Simulation summary

## tetragonal ordered In0.625Ga0.25Al0.125As (space group No. 81)
the study of doping limits (r2SCAN, against HSE06's band edges) results
p-type doping limit relative to the valence band maximum: -0.44 eV
depth of the n-type pinning level below the bottom of the conduction band: -0.90 eV

## CsScTeSe (space group P-3m1)
the study of doping limits (r2SCAN+rVV10, against HSE06's band edges) results
p-type doping limit relative to the valence band maximum: -0.86 eV
depth of the n-type pinning level below the bottom of the conduction band: -0.11 eV

## monoclinic CdZrSn5O13 (space group No. 12)
the study of doping limits (r2SCAN, against HSE06's band edges) results
p-type doping limit relative to the valence band maximum: 1.55 eV

## alpha-SnSe (space group Pnma)
the study of doping limits (r2SCAN+rVV10, against HSE06's band edges) results
p-type doping limit relative to the valence band maximum: -0.40 eV
depth of the n-type pinning level below the bottom of the conduction band: -0.04 eV

## tetragonal Bi2NiO4 (space group No. 130)
the study of doping limits (r2SCAN, against HSE06's band edges) results
p-type doping limit relative to the valence band maximum: -0.09 eV
depth of the n-type pinning level below the bottom of the conduction band: 0.40 eV

## tetragonal BaZrN2 (space group No. 129)
the study of doping limits (r2SCAN, against HSE06's band edges) results
p-type doping limit relative to the valence band maximum: 0.44 eV
depth of the n-type pinning level below the bottom of the conduction band: -0.97 eV

## tetragonal Ba2HfSnO6 (space group No. 123)
the study of doping limits (r2SCAN, against HSE06's band edges) results
p-type doping limit relative to the valence band maximum: 0.71 eV
depth of the n-type pinning level below the bottom of the conduction band: -0.61 eV

## trigonal ordered MgSn0.25Ge2.75Se6 (space group No. 149)
the study of doping limits (r2SCAN+rVV10, against HSE06's band edges) results
p-type doping limit relative to the valence band maximum: 0.64 eV
depth of the n-type pinning level below the bottom of the conduction band: -0.40 eV

## orthorhombic BiSbSeS2 (space group No. 62)
the study of doping limits (r2SCAN+rVV10, against HSE06's band edges) results
p-type doping limit relative to the valence band maximum: 0.46 eV
depth of the n-type pinning level below the bottom of the conduction band: 0.16 eV

## monoclinic SbO(PO4) (space group No. 15)
the study of doping limits (r2SCAN, against HSE06's band edges) results
p-type doping limit relative to the valence band maximum: 1.15 eV
depth of the n-type pinning level below the bottom of the conduction band: -0.88 eV

## tetragonal SiSe2 (space group No. 137)
the study of doping limits (r2SCAN+rVV10, against HSE06's band edges) results
p-type doping limit relative to the valence band maximum: -1.20 eV
depth of the n-type pinning level below the bottom of the conduction band: -0.64 eV

## Sc2Ti3O9 (space group C2/c)
the study of doping limits (r2SCAN, against HSE06's band edges) results
p-type doping limit relative to the valence band maximum: 2.34 eV
depth of the n-type pinning level below the bottom of the conduction band: 0.35 eV